Simulation summary

When C3 Mn17 Y2 (R3) is calculated with r²SCAN, the formation energy is -0.09 eV/atom.

We ran r2SCAN+rVV10 on La1 Rb1 S4 V1 (P-1) and found that its formation energy is -1.70 eV/atom.

We ran r2SCAN+rVV10 on Be1 I6 Li4 (Cc) and found that its formation energy is -1.16 eV/atom.

We ran r²SCAN on Mg14CrBi (Amm2) and found that its formation energy is 0.02 eV/atom.

When Cu1 La1 Se3 Sr1 (Pnma) is calculated with r2SCAN+rVV10, the formation energy is -1.83 eV/atom.

We ran r²SCAN on Ga2 Pt2 Sr1 Zr1 (P-3m1) and found that its formation energy is -0.99 eV/atom.

We ran r2SCAN+rVV10 on C20H28CoN4O12 (P-1) and found that its formation energy is -0.51 eV/atom.

When Hg2Cd (I4/mmm) is calculated with r²SCAN, the formation energy is 0.01 eV/atom.